Calculated properties

[r2SCAN meta-GGA] tetragonal SnGaPt4 (P4/mmm), neutral tin monovacancy (V_{Sn}), supercell size: 24 atoms: electronic density of states near the Fermi level (within about 0.4 eV) = 0.396 states/eV per atom
[HSE06 hybrid DFT] monoclinic Pb2Sn2ZnNi2 (Cm): electronic density of states near the Fermi level (within about 0.4 eV) = 0.336 states/eV per atom, alloy formation enthalpy from the R-3m parent compounds Ni2ZnSn4 and Ni2ZnPb4 = 21.84 meV/atom
[r2SCAN meta-GGA] tetragonal GaPd2Mn (I4/mmm): electronic density of states near the Fermi level (within about 0.4 eV) = 0.396 states/eV per atom, near-E_F spin polarization = -19.19 %, maximum local spin moment = 4.132 μ_B
[BEEF-vdW] hexagonal Cu3SrGe2 (P63/mmc), silver substitutional on copper (Ag_{Cu}) (7-fold site), substituted fraction x = 1/18: electronic density of states near the Fermi level (within about 0.4 eV) = 0.392 states/eV per atom
[DFT (PBEsol)] orthorhombic CrV5 (Cmmm), neutral vanadium monovacancy (v_{V}) (site 1 of 3), supercell size: 24 atoms: electronic density of states near the Fermi level (within about 0.4 eV) = 1.409 states/eV per atom
[vdW-DF2] cubic Co7Zr4Ge6 (Im-3m): electronic density of states near the Fermi level (within about 0.4 eV) = 0.583 states/eV per atom
[HSE06 hybrid DFT] cubic IrCa6Sr2 (Fm-3m), copper substitutional on iridium (Cu_{Ir}), substituted fraction x = 1/4: electronic density of states near the Fermi level (within about 0.4 eV) = 0.776 states/eV per atom
[optB86b-vdW] trigonal Sn2NbHfS8 (P3m1), tellurium substitutional on sulfur (Te_{S}) (site 7 of 8), substituted fraction x = 1/24 (remark: doubtful: the cells may differ in a second way, such as a distortion that only some of them made, so their differences needn't come from the stated change): electronic density of states near the Fermi level (within about 0.4 eV) = 0.229 states/eV per atom
[MS-B86bl] trigonal V2Ta4C3 (P3m1), neutral tantalum monovacancy (v_{Ta}) (site 2 of 4), supercell size: 36 atoms: electronic density of states near the Fermi level (within about 0.4 eV) = 0.500 states/eV per atom
[DFT (PBEsol)] orthorhombic PtNiAgO4 (Imma), neutral nickel monovacancy (V_{Ni}), supercell size: 28 atoms: electronic density of states near the Fermi level (within about 0.4 eV) = 0.439 states/eV per atom, near-E_F spin polarization = -3.99 %, net μ_spin per cell = 3.182 μ_B, maximum local spin moment = 0.884 μ_B
[HSE06 hybrid DFT] Ca2Ag8BiSb (P-4m2): electronic density of states near the Fermi level (within about 0.4 eV) = 0.317 states/eV per atom, alloy formation enthalpy from the F-43m parent compounds CaAg4Bi and CaAg4Sb = -1.308 meV/atom
[HSE06 hybrid DFT] tetragonal Ni3Pd2PtFe4 (P4mm), cobalt substitutional on iron (Co_{Fe}) (site 4 of 4), doped with 25% cobalt: electronic density of states near the Fermi level (within about 0.4 eV) = 0.475 states/eV per atom, near-E_F spin polarization = -53.06 %, net μ_spin per cell = 14.7 μ_B, maximum local spin moment = 3.363 μ_B
[HSE03] LuWO4 (P2/c): electronic density of states near the Fermi level (within about 0.4 eV) = 0.269 states/eV per atom
[HSE06 hybrid DFT] bcc Ta, yttrium on a lattice site (Y_{Ta}), doped with 3.12% yttrium: electronic density of states near the Fermi level (within about 0.4 eV) = 1.073 states/eV per atom
[DFT (PBEsol)] tetragonal Co12NbTaTi2 (P4/mmm), manganese substitutional on titanium (Mn_{Ti}), substituted fraction x = 1/4: electronic density of states near the Fermi level (within about 0.4 eV) = 1.199 states/eV per atom
[SOGGA] orthorhombic BiAgPd3Ni3 (Amm2): electronic density of states near the Fermi level (within about 0.4 eV) = 1.135 states/eV per atom, near-E_F spin polarization = -20.94 %, maximum local spin moment = 0.252 μ_B, alloy formation enthalpy from the P4/mmm parent compounds Pd6AgBi and Ni6AgBi = 31.38 meV/atom
[r2SCAN meta-GGA] La5Pd2Ga (Fmmm), neutral Ga interstitial, 32-atom cell: electronic density of states near the Fermi level (within about 0.4 eV) = 0.954 states/eV per atom
[MS-B86bl] triclinic Ga3PtY4 (P1): electronic density of states near the Fermi level (within about 0.4 eV) = 0.765 states/eV per atom
[HISS] YNiAu (P21/c): electronic density of states near the Fermi level (within about 0.4 eV) = 0.451 states/eV per atom
[HISS] orthorhombic SnZnMg (Cmc21) (remark: doubtful): electronic density of states near the Fermi level (within about 0.4 eV) = 0.175 states/eV per atom
[HISS+SOC] cubic Al4MgCa (F-43m): electronic density of states near the Fermi level (within about 0.4 eV) = 0.381 states/eV per atom
[AM05] cubic Au4GeSb3 (Pm-3m): electronic density of states near the Fermi level (within about 0.4 eV) = 0.445 states/eV per atom
[HSE06 hybrid DFT] kotulskite (PdTe) (P63/mmc), tin substitutional on tellurium (Sn_{Te}), substituted fraction x = 1/16: electronic density of states near the Fermi level (within about 0.4 eV) = 0.412 states/eV per atom
[r2SCAN meta-GGA] rhombohedral SnInNi3S2 (R-3m), neutral tin-on-indium antisite (Sn_{In}), supercell size: 28 atoms: electronic density of states near the Fermi level (within about 0.4 eV) = 0.455 states/eV per atom
[r2SCAN meta-GGA] orthorhombic GaCo5B2 (Immm) (remark: doubtful: it relaxed to a cell whose proportions differ from the given one's by over 8%): electronic density of states near the Fermi level (within about 0.4 eV) = 0.536 states/eV per atom, near-E_F spin polarization = -44.70 %, polycrystalline shear modulus in the Voigt-Reuss-Hill approximation = 97.56 GPa, Young's modulus (Voigt–Reuss–Hill average) = 253.0 GPa, maximum local spin moment = 1.839 μ_B, ν_H = 0.297
[HSE06 hybrid DFT] hexagonal HfB2, cadmium substitutional on hafnium (Cd_{Hf}), substituted fraction x = 1/8: electronic density of states near the Fermi level (within about 0.4 eV) = 0.107 states/eV per atom
[r2SCAN-L] A15 Mo3Ge, tungsten substitutional on molybdenum (W_{Mo}), doped with 4.17% tungsten: electronic density of states near the Fermi level (within about 0.4 eV) = 0.510 states/eV per atom
[DFT (PBEsol)] Sr2Ag4In3Al (P-4m2), neutral In vacancy (4-fold site), 30-atom cell: electronic density of states near the Fermi level (within about 0.4 eV) = 0.515 states/eV per atom
[r2SCAN meta-GGA] trigonal Hf6C (P-31m) (remark: doubtful: the average over energy may be far from the value at the Fermi level itself, and can even change the other way): electronic density of states near the Fermi level (within about 0.4 eV) = 0.698 states/eV per atom
[r2SCAN+SOC] hexagonal CuCo3LaC (P6/mmm), germanium substitutional on carbon (Ge_{C}), substituted fraction x = 1/6: electronic density of states near the Fermi level (within about 0.4 eV) = 0.790 states/eV per atom
[r2SCAN meta-GGA] Ir4CoAl5 (P4/mmm), Cu substituting for Co, 1 in 4: electronic density of states near the Fermi level (within about 0.4 eV) = 0.190 states/eV per atom, near-E_F spin polarization = 13.31 %, net μ_spin per cell = 3.26 μ_B, maximum local spin moment = 1.129 μ_B
[DFT (PBEsol)] tetragonal Ru9WTa2 (P4/mmm): electronic density of states near the Fermi level (within about 0.4 eV) = 1.039 states/eV per atom